Computed values

r2SCAN meta-GGA run on tetragonal CaRh4Si2 [P4_2/mnm] finished: plasma frequency = 3.51 eV, rms Fermi velocity = 2.98 ×10⁵ m/s, resistivity times mean free path = 13.6 ×10⁻¹⁶ Ω m², lowest plasma frequency = 2.60 eV, highest plasma frequency = 4.84 eV, resistivity times mean free path along best axis = 7.65 ×10⁻¹⁶ Ω m²